Simulation summary

When MgIrCuSn [F-43m, #216] (wavelength: 740, thickness: 10) is calculated with r2SCAN+rVV10, the minimum plasma energy over polarizations is 6.84 eV, the reflectance at 740 nm is 65 %, the localised surface plasmon Q factor (−ε1/ε2) for 740 nm light is 1.14, the CIE L* is 68, the a* (CIE 1976 L*a*b*) is 0.00 and the CIE 1976 colour parameter b* is -13.

We ran PBEsol on Li3Pd2Bi2 [R3m, #160] (wavelength: 633, thickness: 10) and found that its minimum plasma energy over polarizations is 5.44 eV, its transparency bandwidth above the lowest plasmon energy is 0.00 eV, its reflectance at 633 nm is 75 %, its localised surface plasmon Q factor (−ε1/ε2) for 633 nm light is 2.21, its CIE L* is 71 and its a* (CIE 1976 L*a*b*) is 31.

When B2 PdAl [Pm-3m] is calculated with r2SCAN+rVV10, the minimum plasma energy over polarizations is 8.31 eV, the fraction of incident solar radiation absorbed by a flat surface is 24 %, the localised surface plasmon Q factor (−ε1/ε2) for 532 nm light is 0.43, the reflectance at 532 nm is 33 %, the luminous transmittance in daylight (10 nm film) is 77 % and the polarised reflectance contrast ΔR at 532 nm is 0 points.

We ran PBE on Y3Si2 [P4/mbm, #127] (wavelength: 633, thickness: 10) and found that its minimum plasma energy over polarizations is 2.35 eV, its first plasmon energy is 13.87 eV, its localised surface plasmon Q factor (−ε1/ε2) for 633 nm light is 0.00, its CIE L* is 75 and its width of the hyperbolic energy window is 0.00 eV.

We ran r2SCAN on C40 HfSn2 (wavelength: 633, thickness: 10) and found that its minimum plasma energy over polarizations is 4.40 eV, its reflectance at 633 nm is 59 %, its localised surface plasmon Q factor (−ε1/ε2) for 633 nm light is 0.01, its CIE L* is 80, its a* (CIE 1976 L*a*b*) is 1 and its CIE 1976 colour parameter b* is 0.00.

When beta-CuSe is calculated with r2SCAN+rVV10, the minimum plasma energy over polarizations is 1.42 eV, the fraction of incident solar radiation absorbed by a flat surface is 59 %, the localised surface plasmon Q factor (−ε1/ε2) for 633 nm light is 0.00 and the reflectance at 633 nm is 26 %.

When hexagonal OsB is calculated with r2SCAN+rVV10, the minimum plasma energy over polarizations is 5.14 eV, the fraction of incident solar radiation absorbed by a flat surface is 49 %, the localised surface plasmon Q factor (−ε1/ε2) for 633 nm light is 0.00, the reflectance at 633 nm is 29 %, the luminous transmittance in daylight (10 nm film) is 43 % and the polarised reflectance contrast ΔR at 633 nm is 4 points.

When YScSCl2 [P3m1] is calculated with r2SCAN+rVV10, the minimum plasma energy over polarizations is 0.32 eV, the fraction of incident solar radiation absorbed by a flat surface is 45 %, the localised surface plasmon Q factor (−ε1/ε2) for 633 nm light is 0.00 and the reflectance at 633 nm is 41 %.

When NaCd3Sn [I4/mmm] (wavelength: 1550, thickness: 10) is calculated with r2SCAN, the minimum plasma energy over polarizations is 2.20 eV, the intermediate-to-maximum principal plasma frequency ratio is 1, the reflectance at 1550 nm is 67 %, the localised surface plasmon Q factor (−ε1/ε2) for 1550 nm light is 0.07, the CIE L* is 84 and the a* (CIE 1976 L*a*b*) is 0.00.

When Cs7AuC58 [P2/m, #10] (wavelength: 633, thickness: 10) is calculated with PBEsol, the minimum plasma energy over polarizations is 0.79 eV, the intermediate-to-maximum principal plasma frequency ratio is 0.91, the transparency bandwidth above the lowest plasmon energy is 0.36 eV, the reflectance at 633 nm is 14 %, the localised surface plasmon Q factor (−ε1/ε2) for 633 nm light is 0.00 and the CIE L* is 35.

When Y2SbO2 [P-3m1, #164] is calculated with r2SCAN+rVV10, the minimum plasma energy over polarizations is 0.43 eV, the fraction of incident solar radiation absorbed by a flat surface is 56 %, the localised surface plasmon Q factor (−ε1/ε2) for 633 nm light is 0.00 and the reflectance at 633 nm is 49 %.

We ran r2SCAN+rVV10 on BaAuO2 [P4/mmm] and found that its minimum plasma energy over polarizations is 0.37 eV, its fraction of incident solar radiation absorbed by a flat surface is 51 %, its localised surface plasmon Q factor (−ε1/ε2) for 633 nm light is 0.00 and its reflectance at 633 nm is 47 %.

When NaW2O6 [I4/mmm, #139] is calculated with r2SCAN, the minimum plasma energy over polarizations is 4.53 eV, the fraction of incident solar radiation absorbed by a flat surface is 42 %, the localised surface plasmon Q factor (−ε1/ε2) for 633 nm light is 1.30, the reflectance at 633 nm is 53 %, the luminous transmittance in daylight (10 nm film) is 98 % and the polarised reflectance contrast ΔR at 633 nm is 8 points.

We ran PBEsol on Zr2SeS2 [C2/m] (wavelength: 633, thickness: 200) and found that its minimum plasma energy over polarizations is 3.17 eV, its intermediate-to-maximum principal plasma frequency ratio is 0.96, its reflectance at 633 nm is 33 %, its localised surface plasmon Q factor (−ε1/ε2) for 633 nm light is 0.00, its CIE L* is 61 and its a* (CIE 1976 L*a*b*) is 2.

We ran PBEsol on CaMg2Ag [Cmcm, #63] (wavelength: 350, thickness: 10) and found that its minimum plasma energy over polarizations is 4.00 eV, its intermediate-to-maximum principal plasma frequency ratio is 1, its reflectance at 350 nm is 62 %, its localised surface plasmon Q factor (−ε1/ε2) for 350 nm light is 1.42, its CIE L* is 89 and its a* (CIE 1976 L*a*b*) is -3.

We ran PBEsol on tetragonal GeP (wavelength: 800, thickness: 10) and found that its minimum plasma energy over polarizations is 3.40 eV, its reflectance at 800 nm is 60 %, its localised surface plasmon Q factor (−ε1/ε2) for 800 nm light is 0.04, its CIE L* is 80, its a* (CIE 1976 L*a*b*) is -2 and its CIE 1976 colour parameter b* is -8.